Computed values

formula; case; method; remark; result
bulk GaN (P63mc) in which chlorine occupies 2.78% of the nitrogen positions (impurity density 1.2×10²¹ cm⁻³); neutral dopants in a periodic supercell, undoped r2SCAN lattice parameters, without SOC; DFT (r2SCAN); not checked against measurements; no. of mobile electrons per dopant atom 2
InGaZnO4 (R3m) with V on 11.1% of the Zn sites (1.4×10²¹ cm⁻³); crystal with Ga and Zn in separate layers, periodic array of neutral dopants, at the undoped r2SCAN lattice, no spin-orbit coupling; HSE06 on r²SCAN geometries; "not checked against measurements; one dopant per cell can't show mixed charge states"; no. of mobile electrons per dopant atom 1
BAs (F-43m) at 6.25% Se occupancy of the As site (2.3×10²¹ Se atoms per cm³); neutral dopants in a periodic supercell, undoped r2SCAN lattice parameters, without SOC; HSE06 on r²SCAN geometries; not checked against measurements; "no. of mobile electrons per dopant atom 1; calculated undoped band-gap energy E_g0 1.820 eV"
Sb-substituted anatase TiO₂ (I41/amd) ([Sb] = 1.8×10²¹ cm⁻³, 6.25% of Ti sites); neutral dopants in a periodic supercell, undoped r2SCAN lattice parameters, without SOC; LAK on r²SCAN geometries; not checked against measurements; no. of mobile electrons per dopant atom 1
α-Ga₂O₃ (R-3c) doped with Sn on 6.25% of the Ga sites (2.6×10²¹ cm⁻³); neutral dopants in a periodic supercell, undoped r2SCAN lattice parameters, without SOC; TASK on r²SCAN geometries; not checked against measurements; no. of mobile electrons per dopant atom 1
rutile GeO₂ (P42/mnm) doped with Sb on 4.17% of the Ge sites (1.5×10²¹ cm⁻³); neutral dopants in a periodic supercell, undoped r2SCAN lattice parameters, without SOC; DFT (r2SCAN); not checked against measurements; no. of mobile electrons per dopant atom 1
Zn₂SnO₄ (P₄₁₂₂), with 12.5% of Zn replaced by Al (3.1 × 10^21 cm^-3); neutral dopant in a periodic supercell, site coordinated by 6 O, undoped r2SCAN lattice parameters, without SOC; DFT (r2SCAN); not checked against measurements; no. of mobile electrons per dopant atom 1
Ga-substituted Zn₂SnO₄ (P₄₁₂₂) (3.12% Zn-site substitution, [Ga] = 7.7×10²⁰ cm⁻³); uncharged dopants in a regular array, each next to 6 oxygen atoms, r2SCAN lattice as before doping, point symmetry 2 at the dopant, SOC ignored; TASK on r²SCAN geometries; "not checked against measurements; another form is close in energy, and other methods may prefer it"; no. of mobile electrons per dopant atom 1
In₂O₃ in the Ia-3 structure with 3.12% substitution of In by Te (9.5×10²⁰ cm⁻³); uncharged dopants in a regular array, each next to 6 oxygen atoms, r2SCAN lattice as before doping, point symmetry 3 at the dopant, SOC ignored; LAK on r²SCAN geometries; "not checked against measurements; another form is close in energy, and other methods may prefer it; one dopant per cell can't show mixed charge states"; no. of mobile electrons per dopant atom 1
monoclinic Ga₂O₃ (β phase, C2/m) with a substitutional Ti density of 6.3×10²⁰/cm³ (1.67% of the Ga lattice sites); neutral dopant in a periodic supercell, site coordinated by 6 O, undoped r2SCAN lattice parameters, without SOC; DFT (r2SCAN); "not checked against measurements; one dopant per cell can't show mixed charge states; dopant states pin the Fermi level, so the carrier count is an estimate"; no. of mobile electrons per dopant atom 0.19
P-4m2 GaAlAs₂ with 6.8×10²⁰ Te atoms/cm³ occupying 3.12% of the As positions; ordered alloy supercell, periodic charge-neutral doping, pristine r2SCAN lattice constants, SOC not included; DFT (r2SCAN); not checked against measurements; no. of mobile electrons per dopant atom 1
α-Ga₂O₃ (R-3c) doped with F on 2.08% of the O sites (1.3×10²¹ cm⁻³); neutral dopants in a periodic supercell, undoped r2SCAN lattice parameters, without SOC; HSE06 on r²SCAN geometries; not checked against measurements; "no. of mobile electrons per dopant atom 1; calculated undoped band-gap energy E_g0 4.616 eV"
AlP (F-43m) at a substitutional Si doping level of 7.6×10²⁰ cm⁻³ (Al-site dopant fraction x = 3.12%); neutral dopants in a periodic supercell, undoped r2SCAN lattice parameters, without SOC; HSE06 on r²SCAN geometries; not checked against measurements; "no. of mobile electrons per dopant atom 1; calculated undoped band-gap energy E_g0 2.285 eV"
heavily phosphorus-doped In₂O₃ (Ia-3) with 6.25% indium-site substitution (1.9×10²¹ cm⁻³); uncharged dopants in a regular array, each next to 6 oxygen atoms, r2SCAN lattice as before doping, point symmetry 2 at the dopant, SOC ignored; LAK on r²SCAN geometries; "not checked against measurements; the host is distorted throughout the cell; one dopant per cell can't show mixed charge states"; no. of mobile electrons per dopant atom 2
InSb (F-43m) at a substitutional Si doping level of 4.5×10²⁰ cm⁻³ (In-site dopant fraction x = 3.12%); neutral dopants in a periodic supercell, lattice constants fixed at the undoped r2SCAN+rVV10 values, without SOC; TASK on r²SCAN geometries; not checked against measurements; no. of mobile electrons per dopant atom 1
orthorhombic MgZnO₂ (Pmc2₁) doped with W at 3.12% of the Mg sites, i.e. 6.6×10²⁰ W per cm³; ordered alloy, periodic neutral dopants, undoped r2SCAN lattice, site symmetry m, no SOC; DFT (r2SCAN); "not checked against measurements; another form is close in energy, and other methods may prefer it; one dopant per cell can't show mixed charge states"; no. of mobile electrons per dopant atom 1
InN:O (P6₃mc) with [O] = 8.9×10²⁰ cm⁻³ (2.78% of N sites); neutral dopants in a periodic supercell, undoped r2SCAN lattice parameters, without SOC; TASK on r²SCAN geometries; not checked against measurements; no. of mobile electrons per dopant atom 1
bulk ZnO (P63mc) in which thallium occupies 6.25% of the zinc positions (impurity density 2.6×10²¹ cm⁻³); neutral dopants in a periodic supercell, undoped r2SCAN lattice parameters, without SOC; DFT (r2SCAN); "not checked against measurements; one dopant per cell can't show mixed charge states"; no. of mobile electrons per dopant atom 1
ZnTe (F-43m) at a substitutional Br doping level of 5.6×10²⁰ cm⁻³ (Te-site dopant fraction x = 3.12%); neutral dopants in a periodic supercell, lattice constants fixed at the undoped r2SCAN+rVV10 values, without SOC; DFT (r2SCAN); not checked against measurements; no. of mobile electrons per dopant atom 1
InSb (F-43m) with Se on 3.12% of the Sb sites (4.5×10²⁰ cm⁻³); periodic array of neutral dopants, at the undoped r2SCAN+rVV10 lattice, no spin-orbit coupling; DFT (r2SCAN); not checked against measurements; no. of mobile electrons per dopant atom 1
InN:Ge (P6₃mc) with [Ge] = 4.5×10²⁰ cm⁻³ (1.39% of In sites); neutral dopants in a periodic supercell, undoped r2SCAN lattice parameters, without SOC; LAK on r²SCAN geometries; not checked against measurements; no. of mobile electrons per dopant atom 1
rhombohedral (R3m) InGaZnO₄ in which 4% of the In is replaced by Ti ([Ti] = 4.9×10²⁰ cm⁻³); gallium and zinc occupying different crystal layers, neutral dopant superlattice, r2SCAN cell parameters of the undoped host, SOC excluded; LAK on r²SCAN geometries; "not checked against measurements; one dopant per cell can't show mixed charge states"; no. of mobile electrons per dopant atom 1
GaP (F-43m) at a substitutional Sn doping level of 3.9×10²⁰ cm⁻³ (Ga-site dopant fraction x = 1.56%); neutral dopants in a periodic supercell, undoped r2SCAN lattice parameters, without SOC; LAK on r²SCAN geometries; "not checked against measurements; one dopant per cell can't show mixed charge states"; no. of mobile electrons per dopant atom 1
SnO2 (P42/mnm) with Br on 1.04% of the O sites (5.7×10²⁰ cm⁻³); periodic array of neutral dopants, at the undoped r2SCAN lattice, site symmetry mm2, no spin-orbit coupling; TASK on r²SCAN geometries; "not checked against measurements; another form is close in energy, and other methods may prefer it"; no. of mobile electrons per dopant atom 1